Computed values

PET-OMat-S (machine-learned potential) run on GaAlAu4Y6 (Pmmm) finished: energy difference ΔE with respect to the I4/mmm ordered configuration = -2.153 meV per atom
r2SCAN run on BaNb4O6 (P4/mmm) finished: density of states N(E) averaged over approximately EF ± 0.4 eV = 0.231 states/eV per atom
OFR2 run on La2Ru2GaSi (P4mm) finished: density of states N(E) averaged over approximately EF ± 0.2 eV = 0.816 states/eV per atom
B3PW91 run on MgTe (F-43m), at 3 GPa finished: computed Eg (direct) = 4.001 eV; vs experimental value: MgTe (zincblende, F-43m) at ambient pressure: band gap 3.4 eV (direct, low temperature)
PBEsol run on Zn6SSe4Te (P3m1) finished: computed Eg (direct) = 0.372 eV
HSE12 run on manganese niobate (MnNb2O6) (P42/mnm), same cell size and shape as CuNb2O6 finished: total magnetic moment per atom = 0.56 μB per atom
PBEsol run on InNi6Mn (P4/mmm) finished: crystal density = 9.331 g cm⁻³, average nearest-neighbor distance ⟨dNN⟩ = 2.482 Å, a-axis lattice constant = 3.607 Å, cell parameter along the c axis = 7.139 Å, average distance from the Ni site to its 12 nearest neighbors = 2.543 Å
HSE06 run on Pt2Ge2SSe3 (I4/mmm), pressure: 4 GPa finished: computed band gap = 0.00 eV